{"formula": "Cr3N", "sg": "P6322", "case": "-1.5% biaxial strain in the (0001) plane", "xc": "DFT-HSE06", "remark": "without LO-TO splitting", "highest phonon wavenumber at q = 0 (without LO–TO splitting) [cm-1]": 697}